- AgCuZn2 in I4/mmm: r2SCAN meta-GGA resistivity from phonons at 300 K (in the basal plane) 4.499 μΩ cm, resistivity from phonons at 300 K (along c) 4.864 μΩ cm, electron-phonon coupling constant λ 0.350, electrons' mean free path at 300 K 17.29 nm
- Cu4Si2Ti3 in P-62m, in the unit cell of Ti3Cu4Ge2: r2SCAN meta-GGA (remark: doubtful) resistivity from phonons at 300 K (in the basal plane) 84.49 μΩ cm, resistivity from phonons at 300 K (along c) 70.68 μΩ cm, electron-phonon coupling constant λ 0.274, electrons' mean free path at 300 K 3.705 nm
- ordered SrCdSi0.5Ge0.5 in P4mm: r2SCAN meta-GGA (remark: doubtful) resistivity from phonons at 300 K (in the basal plane) 47.97 μΩ cm, resistivity from phonons at 300 K (along c) 1088 μΩ cm, electron-phonon coupling constant λ 0.175, electrons' mean free path at 300 K 13.87 nm
- C2NNbZr2 in P-3m1: r2SCAN meta-GGA resistivity from phonons at 300 K (in the basal plane) 20.59 μΩ cm, resistivity from phonons at 300 K (along c) 45.24 μΩ cm, electron-phonon coupling constant λ 0.531, electrons' mean free path at 300 K 6.501 nm
- Pt2Cu in P63/mmc: r2SCAN meta-GGA resistivity from phonons at 300 K (in the basal plane) 5.845 μΩ cm, resistivity from phonons at 300 K (along c) 9.919 μΩ cm, electron-phonon coupling constant λ 0.300, electrons' mean free path at 300 K 9.895 nm
- CGaV2 in R3m, in the unit cell of Ta2GaC: r2SCAN meta-GGA resistivity from phonons at 300 K (in the basal plane) 39.10 μΩ cm, resistivity from phonons at 300 K (along c) 113.9 μΩ cm, electron-phonon coupling constant λ 0.460, electrons' mean free path at 300 K 3.123 nm
- C2Sb2Ti3V in P3m1: r2SCAN meta-GGA resistivity from phonons at 300 K (in the basal plane) 17.76 μΩ cm, resistivity from phonons at 300 K (along c) 52.94 μΩ cm, electron-phonon coupling constant λ 0.363, electrons' mean free path at 300 K 6.354 nm
- Zr2AlC MAX phase in P63/mmc: r2SCAN meta-GGA resistivity from phonons at 300 K (in the basal plane) 16.83 μΩ cm, resistivity from phonons at 300 K (along c) 76.80 μΩ cm, electron-phonon coupling constant λ 0.296, electrons' mean free path at 300 K 8.688 nm